DFT results

When MgLaPd2Ga in No. 119 is calculated with SCAN+rVV10, the density of states N(E) averaged over approximately EF ± 0.4 eV is 0.543 states/eV per atom.
When a neutral Co vacancy in Hf2MnCo3 in R-3m (24-atom cell) is calculated with HISS, the density of states N(E) averaged over approximately EF ± 0.4 eV is 0.403 states/eV per atom, the spin polarization near the Fermi level is 1.08 %, the total magnetization of the cell is 22.33 μ_B and the maximum atom-resolved spin moment is 3.587 μ_B.
We ran MS0 on barium incorporated on the strontium sublattice (Ba_Sr) in SrPd4Si in No. 51 (1 in 4) and found that its density of states N(E) averaged over approximately EF ± 0.4 eV is 0.340 states/eV per atom.
When arsenic incorporated on the phosphorus sublattice (As_P) (next to 4 Sc, 4 Ti and 1 Zr) in ScZrTi2P2 in No. 107 (1 in 10) is calculated with mBEEF, the density of states N(E) averaged over approximately EF ± 0.4 eV is 0.719 states/eV per atom.
When Ca4HfNb3N8 in R-3m is calculated with r²SCAN, the density of states N(E) averaged over approximately EF ± 0.4 eV is 0.295 states/eV per atom.
When the neutral carbon vacancy (V_C) in CaC6 in No. 194 (42-atom cell) is calculated with GGA-PBEsol, the density of states N(E) averaged over approximately EF ± 0.4 eV is 0.214 states/eV per atom.
When phosphorus incorporated on the selenium sublattice (P_Se) (site 2 of 2) in Nb2MoSe2Te4 in No. 156 (25% P) is calculated with rVV10, the density of states N(E) averaged over approximately EF ± 0.4 eV is 0.628 states/eV per atom.
When oxygen incorporated on the carbon sublattice (O_C) in MgFe3C in No. 166 (1 in 7) is calculated with r²SCAN, the density of states N(E) averaged over approximately EF ± 0.4 eV is 0.777 states/eV per atom, the spin polarization near the Fermi level is -60.26 %, the total magnetization of the cell is 48.71 μ_B and the maximum atom-resolved spin moment is 2.552 μ_B.